| Crystal | Space group | Case | Method | Remark | Result |
|---|---|---|---|---|---|
| trinickel aluminide | #221 | Cu₃Au-type, simple shear on the (111) plane in the [1-10] direction, other stress components relaxed | RPBE | the same calculation in PBEsol missed its lab check | ideal shear strength (first peak of the true stress) 4.80 GPa |
| indium nitride | #186 | B4 structure, fully relaxed (pure) shear in the (0001)[1-100] system | r2SCAN meta-GGA | this method missed its lab check | ideal shear strength (first peak of the true stress) 10.6 GPa; ratio of the ideal strength to the shear modulus 0.209 |
| cobalt | #194 | fully relaxed (11-20)[0001] shear deformation | r2SCAN meta-GGA | the same calculation in PBEsol missed its lab check; this functional wrongly puts hcp cobalt above fcc, which may make its peak early; in PBEsol an instability sets in before the peak | ideal shear strength (first peak of the true stress) 6.80 GPa |
| gallium(III) oxide | #167 | corundum structure, (0001)[2-1-10] shear, all other stress components relaxed | r2SCAN meta-GGA | this method missed its lab check | ideal shear strength (first peak of the true stress) 9.81 GPa; ratio of the ideal strength to the shear modulus 0.114 |
| niobium trialuminide | #139 | D0₂₂, shear (001)/[010], all other stress components relaxed | DFT (PBEsol) | the same calculation in r2SCAN missed its lab check; in r2SCAN an instability sets in before the peak | ideal shear strength (first peak of the true stress) 19.5 GPa |
| cobalt disilicide | #225 | fluorite phase, (111)[1-10] shear deformation with the remaining strain components free to relax | RPBE | the same calculation in r2SCAN missed its lab check; in r2SCAN an instability sets in before the peak | ideal shear strength (first peak of the true stress) 16.7 GPa |
| titanium trialuminide | #139 | D0₂₂, shear (010)/[100], all other stress components relaxed | r2SCAN meta-GGA | this method missed its lab check | ideal shear strength (first peak of the true stress) 21.7 GPa; ratio of the ideal strength to the shear modulus 0.155 |
| ZnTe | F-43m | in shear on (111) along [11-2], other stresses relaxed | RPBE | the same calculation in r2SCAN missed its lab check; another distortion may set in much earlier | ideal shear strength (first peak of the true stress) 3.50 GPa |
| titanium disilicide | #180 | C40 crystal, shear plane (11-21), shear direction [-12-1-3], cell otherwise free to relax | DFT (PBEsol) | the same calculation in r2SCAN missed its lab check | ideal shear strength (first peak of the true stress) 16.7 GPa |
| strontium fluoride | #225 | fluorite phase, (111)[11-2] shear deformation with the remaining strain components free to relax | HSE06 on r2SCAN geometries | the same calculation in r2SCAN missed its lab check; in r2SCAN an instability sets in before the peak | ideal shear strength (estimated at r2SCAN's peak strain) 9.82 GPa |
| molybdenum disilicide | #180 | C40 crystal, shear plane (11-21), shear direction [1-100], cell otherwise free to relax | RPBE | the same calculation in r2SCAN missed its lab check; treated as a metal, though r2SCAN gives it a small gap | ideal shear strength (first peak of the true stress) 21.0 GPa |
| silver | #225 | fully relaxed (110)[001] shear deformation | RPBE | the same calculation in r2SCAN missed its lab check; in r2SCAN an instability sets in before the peak | ideal shear strength (first peak of the true stress) 5.65 GPa |